## W(110) (clean surface), C atom (bonded to 2 H, C and S) of intact adsorbed EtSH, adsorbate coverage of 0.88 per nm²
RPBE ΔSCF on r2SCAN+rVV10 geometries results
remark: not checked against measurements; at best metastable, as a reacted form is lower
core-level C 1s binding-energy shift (relative to C bonded to 2 H, C and S in gaseous EtSH, after adding the adsorbate-free surface's work function): -1.72 eV

## clean Si(100)-p(2×2) with buckled dimers, C atom (in CH3In; bonded to 3 H and In) of reacted InMe3 (split into CH3In (on Si) and 2 × CH3 (on Si)), adsorbate coverage of 0.85 per nm²
PBEsol ΔSCF on r2SCAN+rVV10 geometries results
remark: not checked against measurements; other products may be lower
C 1s core-level shift (CLS) referenced to C with 3 H and one In as bonded neighbors in the free TMIn molecule: -0.86 eV

## Mo(110) (clean surface), C atom (in C2H5; bonded to 2 H and C, and to 3 Mo of the surface) of reacted EtI (split into C2H5 (on Mo) and I (on Mo)), adsorbate coverage of 0.89 per nm²
RPBE ΔSCF on r2SCAN+rVV10 geometries results
remark: not checked against measurements; other products may be lower
core-level C 1s binding-energy shift (relative to C bonded to 2 H, C and I in gaseous EtI, after adding the adsorbate-free surface's work function): -2.35 eV

## a-InGaZnO4 functionalized with OH at 6.9 groups/nm², C atom (bonded to 3 H and C; one of 3 alike) of intact adsorbed AlEt3, adsorbate coverage of 0.86 per nm²
HSE06 ΔSCF on r2SCAN+rVV10 geometries results
remark: not checked against measurements; one small patch, and a learned potential made the glass; the surface is metastable, as it has a lower form; at best metastable, as a reacted form is lower
C 1s BE shift from gas-phase Et3Al (reference atom: C bonded to 3 H and C): -1.23 eV

## polar-face SiO2/4H-SiC interface model 3, C atom (bonded to 4 Si at 1.83 to 2.06 Å; 1.8 Å from the defect's centre; 1.1 Å into the 4H-SiC from the interface at the Si face (0001) of 4H-SiC) at a Si dangling bond (backed by three C) (charge +1; 1.0 Å into the 4H-SiC from the interface at the Si face (0001) of 4H-SiC) in a stack
HSE06 ΔSCF results
remark: atoms' shifts narrowly missed their lab check; one small model of the interface
change in the same atom's C 1s binding energy on introducing the defect: 1.00 eV

## surface of dried amorphous SiO2, with exposed Si atoms under strain and 1.4 free OH per square nanometre, C atom (in C4H8O; bonded to 3 H and C) of reacted butanal (inserted into a surface Si-O bond), adsorbate coverage of 0.69 per nm²
PBEsol ΔSCF on r2SCAN+rVV10 geometries results
remark: not checked against measurements; one small patch, and a learned potential made the glass; the surface is metastable, as it has a lower form; other products may be lower
core-level C 1s binding-energy shift (relative to C bonded to 3 H and C in gaseous butanal): -0.57 eV

## bare α-Al2O3(0001), C atom (bonded to 3 H and O) of intact adsorbed MeOH, coverage 0.73 per nm²
PBEsol ΔSCF on r2SCAN+rVV10 geometries results
remark: not checked against measurements
C 1s BE shift referenced to C with 3 H and one O as bonded neighbours in methanol vapour: 0.16 eV

## Ir(111) (clean surface), C atom (bonded to H and 2 C, and to Ir of the surface) of intact adsorbed hexafluoroacetylacetone (enol), adsorbate coverage of 0.98 per nm²
r2SCAN ΔSCF on r2SCAN+rVV10 geometries results
remark: not checked against measurements
core-level C 1s binding-energy shift (relative to C bonded to H and 2 C in gaseous Hhfac, after adding the adsorbate-free surface's work function): -1.87 eV
initial-state part of the C 1s shift (relative to C bonded to H and 2 C in gaseous Hhfac, after adding the adsorbate-free surface's work function): 1.12 eV
final-state (screening) part of the C 1s shift (relative to C bonded to H and 2 C in gaseous Hhfac, after adding the adsorbate-free surface's work function): -2.99 eV

## OH/H-terminated Si0.5Ge0.5(100) (OH on Si and H on Ge of each dimer, alternating sides along the row), C atom (in C2H4O2; bonded to 2 O and C, and to Ge of the surface) of reacted acetic acid (inserted into a surface Ge-Si bond), adsorbate coverage of 0.82 per nm²
HSE06 ΔSCF on r2SCAN+rVV10 geometries results
remark: not checked against measurements; one random arrangement of the alloy; other products may be lower
C 1s binding energy shift relative to C bonded to 2 O and C in gas-phase AcOH: -3.59 eV

## clean RuAl(110) surface, C atom (bonded to 3 H and Si; one of 4 alike) of intact adsorbed SiMe4, adsorbate coverage of 1.00 per nm²
RPBE ΔSCF on r2SCAN+rVV10 geometries results
remark: not checked against measurements; the hole is probably overscreened in this small cell; a charge-transfer final state, so the main line may lie higher
core-level C 1s binding-energy shift (relative to C bonded to 3 H and Si in gaseous SiMe4, after adding the adsorbate-free surface's work function): -0.28 eV

## bare NiSi(010), in the setting Pnma, whose b is the shortest axis, C atom (bonded to H, 2 C and Ni; one of 8 alike) of intact adsorbed NiCp2, coverage 0.89 per nm²
r2SCAN ΔSCF on r2SCAN+rVV10 geometries results
remark: not checked against measurements; the thin slab distorts; the surface is metastable, as it has a lower form; partly dissociated, with a bond stretched by over 18%; the hole is probably overscreened in this small cell; a charge-transfer final state, so the main line may lie higher
ΔBE(C 1s) vs. C bonded to 4 H in gas-phase CH4, after adding the work function Φ of the adsorbate-free surface: -1.47 eV
screening contribution to the C 1s binding energy shift with respect to C bound to 4 H in gaseous CH4, with the work function of the adsorbate-free surface added: -3.09 eV

## clean (100) facet of the cubic polymorph of TaN (distorted structure), C atom (in C4F2; bonded to C, and to N and 2 Ta of the surface) of reacted hexafluorobutadiene (split into C4F2 (on N and Ta) and 4 × F (on Ta)), adsorbate coverage of 0.65 per nm²
RPBE ΔSCF on r2SCAN+rVV10 geometries results
remark: not checked against measurements; the thin slab distorts; the surface is metastable, as it has a lower form; the slab is probably too thin, so it may be 0.4 eV off; other products may be lower
vacuum-referenced C 1s binding-energy shift (work function of the adsorbate-free surface added) vs. gas-phase C4F6 (C bonded to 2 F and C): -8.25 eV

## O(2×2)/Ru(0001) surface with hcp-site O at 1/4 ML coverage, C atom (bonded to 3 H and Pt, and to Ru of the surface) of intact adsorbed Pt(MeCp)Me3, adsorbate coverage of 0.99 per nm²
RPBE ΔSCF on r2SCAN+rVV10 geometries results
remark: not checked against measurements; partly dissociated, with a bond stretched by over 18%
C 1s binding energy shift relative to C bonded to 3 H and Pt in gas-phase MeCpPtMe3, with the work function of the adsorbate-free surface added: -0.46 eV

## Al(111) (clean surface), C atom (in C2H5; bonded to 3 H and C) of reacted ZnEt2 (split into C2H5Zn (on Al) and C2H5 (on Al)), adsorbate coverage of 0.91 per nm²
RPBE ΔSCF on r2SCAN+rVV10 geometries results
remark: not checked against measurements; other products may be lower
C 1s CLS (reference: C bonded to 3 H and C in gas-phase Et2Zn, work function φ of the adsorbate-free surface added): -1.95 eV

## 4H-silicon carbide, interstitial F (F_i), 4H polytype, charge +1, atom: C with 1 F at 1.50 Å and 3 Si at 1.86 to 1.88 Å, 1.5 Å from the defect
PBEsol ΔSCF on r2SCAN geometries results
remark: such values missed their lab check
C 1s XPS chemical shift vs. the equivalent site in the defect-free crystal: 2.39 eV
C 1s binding energy minus its site-averaged value in the defect-free lattice: 2.42 eV

## bare, unpassivated (001) surface of the C54 polymorph of TiSi2, C atom (bonded to 2 C and F, and to Si of the surface) of intact adsorbed hexafluorobutadiene, adsorbate coverage of 0.64 per nm²
RPBE ΔSCF on r2SCAN+rVV10 geometries results
remark: not checked against measurements; the thin slab distorts; the surface is metastable, as it has a lower form; at best metastable, as a reacted form is lower
core-level C 1s binding-energy shift (relative to C bonded to 2 C and F in gaseous C4F6, after adding the adsorbate-free surface's work function): -4.24 eV

## clean GaN(10-10) surface, C atom (bonded to 2 O and C, and to N of the surface) of intact adsorbed acetic acid, adsorbate coverage of 1.01 per nm²
HSE06 ΔSCF on r2SCAN+rVV10 geometries results
remark: not checked against measurements; at best metastable, as a reacted form is lower
C 1s binding energy shift relative to C bonded to 2 O and C in gas-phase AcOH: -2.77 eV

## NH2/NH-terminated β-Si3N4(0001) with 6.0 NH2 nm⁻² and 6.0 NH nm⁻², C atom (in a molecule with no bond to the surface; bonded to 3 H and C) of intact adsorbed acetic acid, adsorbate coverage of 0.67 per nm²
PBEsol ΔSCF on r2SCAN+rVV10 geometries results
remark: not checked against measurements
C 1s binding energy shift relative to C bonded to 3 H and C in gas-phase AcOH: -1.93 eV

## amorphous HfO2 with 6.7 OH per nm², C atom (bonded to O and 2 C, and to O of the surface) of intact adsorbed acetone, coverage 0.84 per nm²
r2SCAN ΔSCF on r2SCAN+rVV10 geometries results
remark: not checked against measurements; one small patch, and a learned potential made the glass; a bond of the surface opens
core-level C 1s binding-energy shift (relative to C bonded to O and 2 C in gaseous acetone): -1.16 eV
initial-state part of the C 1s shift (relative to C bonded to O and 2 C in gaseous acetone): 0.61 eV
final-state (screening) part of the C 1s shift (relative to C bonded to O and 2 C in gaseous acetone): -1.77 eV

## bare Co(0001), C atom (bonded to N and 2 C) of intact adsorbed aniline, coverage 1.19 per nm²
RPBE ΔSCF on r2SCAN+rVV10 geometries results
remark: not checked against measurements
core-level C 1s binding-energy shift (relative to C bonded to N and 2 C in gaseous aniline, after adding the adsorbate-free surface's work function): -0.61 eV

## clean TiN(100) surface, C atom (bonded to 2 O and C, and to N of the surface) of intact adsorbed CF3COOH, adsorbate coverage of 0.86 per nm²
r2SCAN ΔSCF on r2SCAN+rVV10 geometries results
remark: not checked against measurements; at best metastable, as a reacted form is lower
vacuum-referenced C 1s binding-energy shift (work function of the adsorbate-free surface added) vs. gas-phase CF3COOH (C bonded to 2 O and C): -4.27 eV
C 1s BE shift due to initial-state effects (reference: C attached to 2 O and one other C in an isolated CF3COOH molecule, after addition of the work function of the surface without adsorbate): -0.94 eV
C 1s final-state shift vs. C bonded to 2 O and one C in gas-phase CF3COOH after addition of the adsorbate-free substrate's work function: -3.33 eV